unsupported (010) thin film of polar orthorhombic HfO₂ (space group Pmn21) with a thickness of 2 metal-atom layers, indexed on a 3.4 × 5.1 × 3.8 Å cell, bare
functional: r2SCAN+rVV10
remark: this method missed its lab check
change from the bulk in the spacing between cation layers 1 and 2 (counted from the surface, mean of both faces): 1.2 %

isolated Bi atom on unsupported graphene with a carbon divacancy, where it lands, in a periodic sheet of 70 atoms
functional: r2SCAN+rVV10
work function (on the atom's side): 4.18 eV

Cu(111) with adsorbed NH₃ and no other surface species or termination layer, coverage 1.14 per nm², intact
functional: r2SCAN+rVV10
deformation energy of the surface: 0.07 eV
deformation energy of the adsorbate: 0.01 eV
interaction energy of the deformed adsorbate and surface: -0.89 eV
nonlocal dispersion term of the adsorption energy: -0.16 eV
zero-point energy change on adsorption: 0.09 eV
highest harmonic wavenumber of the adsorbate: 3556 cm-1

gas-phase reaction Ir(iPr-amd)(chd) + H2 → IrH(chd) + HiPr-amd, chd: 1,3-cyclohexadiene, iPr-amd: N,N'-diisopropylacetamidinato
functional: transition-state theory on r2SCAN-D4//PBE0-D3(BJ)
remark: not checked against measurements; the saddle lies below the separated products; oxidative addition wasn't searched
log10 of the rate per molecule in s⁻¹ under 100 Pa of the co-reactant (200 °C): -5.6
log10 of the rate per molecule in s⁻¹ under 100 Pa of the co-reactant (300 °C): -2.7
log10 of the rate per molecule in s⁻¹ under 100 Pa of the co-reactant (400 °C): -0.6